DFT (r2SCAN) gives zinc-blende AlAs (F-43m) a LTC in the direction of easiest heat flow at 300 K from the phonon Boltzmann equation at the r2SCAN level of 101.82 W m⁻¹ K⁻¹.

DFT (r2SCAN) gives calcium ferrite-type CaAl2O4 (Pnma) a LTC in the direction of easiest heat flow at 300 K from the phonon Boltzmann equation at the r2SCAN level of 22.25 W m⁻¹ K⁻¹ and a r2SCAN isotope effect P = (κ_pure − κ_nat)/κ_nat on the lattice thermal conductivity at 300 K of 1.17 %.

DFT (r2SCAN) predicts that Sc2TeS2 (Immm, no. 71) has a LTC in the direction of easiest heat flow at 300 K from the phonon Boltzmann equation at the r2SCAN level of 7.56 W m⁻¹ K⁻¹.

DFT (r2SCAN) predicts that sphalerite-type cadmium(II) selenide has a LTC in the direction of easiest heat flow at 300 K from the phonon Boltzmann equation at the r2SCAN level of 8.27 W m⁻¹ K⁻¹.

DFT (r2SCAN) gives MgZrN2 (P3m1, no. 156) (temperature: 300) a LTC in the direction of easiest heat flow at 300 K from the phonon Boltzmann equation at the r2SCAN level of 23.67 W m⁻¹ K⁻¹, an isotopically pure average lattice thermal conductivity at 300 K (r2SCAN, BTE) of 22.49 W m⁻¹ K⁻¹, a fractional four-phonon contribution to the inverse lifetime of heat-carrying phonons at 300 K from Boltzmann transport theory at the r2SCAN level of 5.7 %, a mean free path above which phonons carry half of the heat at 300 K (Boltzmann transport, r²SCAN) of 59.9 nm, a κph,a (300 K, r2SCAN BTE) of 23.67 W m⁻¹ K⁻¹ and a κph(300 K) parallel to b from the Peierls–Boltzmann equation at the r²SCAN level of 23.67 W m⁻¹ K⁻¹.

r2SCAN+rVV10 gives Na2PdSe2 (Cmc21) a LTC in the direction of easiest heat flow at 300 K from the phonon Boltzmann equation at the r2SCAN level of 3.79 W m⁻¹ K⁻¹.

r2SCAN+rVV10 predicts that Bi2SeS2 (R-3m, no. 166) has a LTC in the direction of easiest heat flow at 300 K from the phonon Boltzmann equation at the r2SCAN level of 3.11 W m⁻¹ K⁻¹.

r2SCAN+rVV10 predicts that CdBeSe2 (I-42d, no. 122) (temperature: 300) has a LTC in the direction of easiest heat flow at 300 K from the phonon Boltzmann equation at the r2SCAN level of 7.78 W m⁻¹ K⁻¹, an isotopically pure average lattice thermal conductivity at 300 K (r2SCAN, BTE) of 7.50 W m⁻¹ K⁻¹, a fractional four-phonon contribution to the inverse lifetime of heat-carrying phonons at 300 K from Boltzmann transport theory at the r2SCAN level of 12.3 %, a mean free path above which phonons carry half of the heat at 300 K (Boltzmann transport, r²SCAN) of 157.4 nm, a κph,a (300 K, r2SCAN BTE) of 7.78 W m⁻¹ K⁻¹ and a κph(300 K) parallel to b from the Peierls–Boltzmann equation at the r²SCAN level of 7.78 W m⁻¹ K⁻¹.

DFT (r2SCAN) predicts that OsSn (P213, no. 198) has a LTC in the direction of easiest heat flow at 300 K from the phonon Boltzmann equation at the r2SCAN level of 3.41 W m⁻¹ K⁻¹.

r2SCAN+rVV10 gives Sn3GeTe4 (R3m, no. 160) a LTC in the direction of easiest heat flow at 300 K from the phonon Boltzmann equation at the r2SCAN level of 2.05 W m⁻¹ K⁻¹.

DFT (r2SCAN) predicts that Al8SbAs7 (F-43m, no. 216) has a LTC in the direction of easiest heat flow at 300 K from the phonon Boltzmann equation at the r2SCAN level of 57.05 W m⁻¹ K⁻¹.

DFT (r2SCAN) predicts that Nd2O3 (neodymium sesquioxide) (R-3c, no. 167) has a LTC in the direction of easiest heat flow at 300 K from the phonon Boltzmann equation at the r2SCAN level of 9.27 W m⁻¹ K⁻¹.